DFT results

Within r²SCAN+U, BaCrF6 (C2/m) is found to have a me* at 3° from c of 9.4 m₀ and an effective electron mass at 3° to the a* axis of 44 m₀. Within r²SCAN+U, CeMoF6 (P312) is found to have an electron effective mass along the c axis of 19 m₀. Within r²SCAN+rVV10, Rb4CePu3S8 (R-3m) is found to have an electron eff. mass (ab plane) of 17 m₀. aluminium cyclohexaphosphate (AlP3O9) was studied in DFT-r2SCAN, where its electron effective mass at 29° from the normal to the ab plane equals 0.55 m₀, its effective electron mass in the b direction equals 0.58 m₀ and its electron m* at 29° relative to the a axis equals 0.60 m₀. KIBr (I4/mmm) was studied in r²SCAN+rVV10, where its electron eff. mass (ab plane) equals 2.6 m₀ and its electron effective mass along the c axis equals 0.31 m₀. Within r²SCAN+rVV10, C14H10ClN3O3S (P-1) is found to have an electron effective mass along a of 2.5 m₀. Within r²SCAN+rVV10, NaIn2PuI6 (R3) is found to have an electron eff. mass (ab plane) of 24 m₀ and an electron effective mass along the c axis of 16 m₀. Within r²SCAN+U+rVV10, K2InVCl6 (P-1) is found to have an electron effective mass along a of 1.3 m₀. C14H30CoN2O16 (P-1) was studied in r²SCAN+U+rVV10, where its electron m* at 14° relative to the a axis equals 7.4 m₀ and its me* along [111] equals 12 m₀. Within DFT-r2SCAN, NaVO2F2 (P21) is found to have an effective electron mass in the b direction of 1.1 m₀. Sn3F8 (tritin octafluoride) (P21/c) was studied in r²SCAN+rVV10, where its me* at 6° from c equals 0.55 m₀, its effective electron mass in the b direction equals 0.98 m₀ and its effective electron mass at 6° to the a* axis equals 1.0 m₀. K3Al4(PO4)2F9 (P21/m) was studied in DFT-r2SCAN, where its electron m* at 15° relative to the a axis equals 0.53 m₀ and its effective mass of electrons in the plane perpendicular to that direction equals 0.54 m₀. C2H8Br3CdN (P21/c) was studied in r²SCAN+rVV10, where its effective electron mass in the b direction equals 0.55 m₀, its conduction-band effective mass at 14° from [10−1] equals 0.73 m₀ and its electron effective mass at 21° from the normal to the ab plane equals 1.1 m₀. NaPtAtO6 (P312) was studied in DFT-r2SCAN, where its electron eff. mass (ab plane) equals 1.8 m₀ and its electron effective mass along the c axis equals 0.90 m₀. Within r²SCAN+rVV10, Cu3(TeO3)2I2 (C2/m) is found to have an effective electron mass in the b direction of 0.81 m₀, a conduction-band effective mass at 13° from [101] of 2.2 m₀ and a conduction-band effective mass at 17° from [10−1] of 3.1 m₀. K3BiO4 (P-1) was studied in DFT-r2SCAN, where its conduction-band effective mass at 4° from [111] equals 0.62 m₀, its electron m* at 22° relative to the a axis equals 0.71 m₀ and its conduction-band effective mass at 17° from [01−1] equals 0.76 m₀. Zn2Cr3O8 (P63mc) was studied in r²SCAN+U, where its electron eff. mass (ab plane) equals 3.4 m₀ and its electron effective mass along the c axis equals 17 m₀. Within DFT-r2SCAN, AcFeN3 (C2/m) is found to have an effective electron mass in the b direction of 2.1 m₀, a conduction-band effective mass at 2° from [10−1] of 2.9 m₀ and a conduction-band effective mass at 20° from [101] of 3.7 m₀. Within r²SCAN+U, 15R-BaMnO3 (R-3m) is found to have an electron eff. mass (ab plane) of 3.8 m₀. AgScCr2O8·2H2O (P-1) was studied in DFT-r2SCAN, where its electron m* at 11° relative to the a axis equals 2.1 m₀, its conduction-band effective mass at 11° from [011] equals 7.5 m₀ and its conduction-band effective mass at 24° from [01−1] equals 13 m₀. SrMn2O4 (Pmmn) was studied in r²SCAN+U, where its electron effective mass along a equals 1.0 m₀ and its effective electron mass in the b direction equals 40 m₀. Within r²SCAN+U, KFeF4 (Cmcm) is found to have an electron effective mass along the c axis of 42 m₀ and an electron effective mass along a of 46 m₀. Within r²SCAN+rVV10, Cs2MgCdBr6 (R-3m) is found to have an electron eff. mass (ab plane) of 0.33 m₀ and an electron effective mass along the c axis of 1.1 m₀. Within r²SCAN+rVV10, UO2Cl2·H2O (P21/m) is found to have an effective electron mass in the b direction of 2.7 m₀ and a me* along [101] of 20 m₀. SrVF5 (C2/c) was studied in r²SCAN+U, where its effective electron mass in the b direction equals 28 m₀ and its electron effective mass along a equals 29 m₀. LaCuSnS3 (P21/m) was studied in DFT-r2SCAN, where its effective electron mass in the b direction equals 0.66 m₀, its electron effective mass at 21° from the normal to the ab plane equals 0.87 m₀ and its electron m* at 21° relative to the a axis equals 2.7 m₀. C14H18N2O4S (P-1) was studied in r²SCAN+rVV10, where its effective electron mass at 6° to the a* axis equals 3.6 m₀, its conduction-band effective mass at 5° from [011] equals 6.7 m₀ and its conduction-band effective mass at 16° from [01−1] equals 8.2 m₀. CuMnIO6 (P42nm) was studied in DFT-r2SCAN, where its electron eff. mass (ab plane) equals 2.4 m₀ and its electron effective mass along the c axis equals 47 m₀. Rb2FeF5 (Pnma) was studied in r²SCAN+U, where its effective electron mass in the b direction equals 22 m₀. Hf2MoO4(PO4)2 (Pbcn) was studied in DFT-r2SCAN, where its electron effective mass along the c axis equals 1.3 m₀. Within r²SCAN+rVV10, Cs4K3LiBr8 (R-3m) is found to have an electron eff. mass (ab plane) of 0.40 m₀ and an electron effective mass along the c axis of 0.41 m₀. Within DFT-r2SCAN, SrBiO2Cl (Cmcm) is found to have an electron effective mass along the c axis of 0.46 m₀, an electron effective mass along a of 0.59 m₀ and an effective electron mass in the b direction of 3.3 m₀.